Simulation summary

[PBE] PtGaAl (space group F-43m): E_f = -0.73 eV/atom
[r2SCAN] NaAgSc2S4 (space group R-3m): E_f = -1.71 eV/atom
[r2SCAN+rVV10] Na2TlAs5S9 (space group P1): E_f = -0.43 eV/atom
[r2SCAN] ThWB4 (space group Cmmm): E_f = -0.56 eV/atom
[r2SCAN+U] YCoO3 (space group Pnma): E_f = -2.59 eV/atom
[r2SCAN] Na2MgSiS4 (space group C2): E_f = -1.29 eV/atom
[r2SCAN+D4] HfGeTe4 (space group Cmc21): E_f = -0.53 eV/atom
[HSE06] LaSbO4 (space group Cmc21): E_f = -2.40 eV/atom
[HSE06] rock salt RbCl: E_f = -2.07 eV/atom [measured: formation enthalpy = -105 kcal/mol (293 K)]
[PBEsol] LiRaCl3 (space group R-3c): E_f = -2.29 eV/atom
[HSE06+D3] ZrSeS2 (space group P21/m): E_f = -1.40 eV/atom
[PBEsol] B2 CoAl: E_f = -0.62 eV/atom [measured: formation enthalpy = -26.4 kcal/mol (298 K)]
[vdW-DF3-opt2] Lu2OsI2 (space group R-3m): E_f = -0.61 eV/atom
[r2SCAN] CaIr3BeB (space group P-6m2): E_f = -0.58 eV/atom
[HSE06] NaCa2AgSb2 (space group Pmc21): E_f = -0.83 eV/atom
[r2SCAN] NaSbN2 (space group I-42d): E_f = 0.08 eV/atom
[r2SCAN] Mg3ZnO4 (space group Pmn21): E_f = -2.56 eV/atom
[HSE06+D3] SnAsI (space group R3m): E_f = -0.16 eV/atom
[r2SCAN+rVV10] Be4B (space group P4/mcc): E_f = 0.23 eV/atom [measured: Be4B (P4/nmm): formation enthalpy = -18.8 kcal/mol (298 K)]
[r2SCAN] Zr5CdPb3 (space group P63/mcm): E_f = -0.35 eV/atom
[r2SCAN+rVV10] PrRh2IrB2 (space group Cccm): E_f = -0.71 eV/atom
[r2SCAN+rVV10] H2OF3 (space group P2): E_f = -1.12 eV/atom
[HSE06+D3] AsSBr (space group Pna21): E_f = -0.30 eV/atom
[r2SCAN] Sc2Au (space group Pnma): E_f = -0.71 eV/atom
[optB86b-vdW] laitakarite (Bi4Se2S): E_f = -0.28 eV/atom
[r2SCAN] RbB3O5 (space group I-4): E_f = -2.47 eV/atom
[r2SCAN] RbNbO3 (space group P-1): E_f = -2.73 eV/atom
[r2SCAN] Li2IrH (space group Immm): E_f = -0.21 eV/atom
[r2SCAN] Tc2Os7C (space group P63/mmc): E_f = 0.10 eV/atom
[HSE06] SrCaSn (space group Pnma): E_f = -0.74 eV/atom
[r2SCAN+rVV10] Ba2IrH5 (space group Pmn21): E_f = -0.67 eV/atom
[r2SCAN] Tc3As7 (space group R3): E_f = 0.17 eV/atom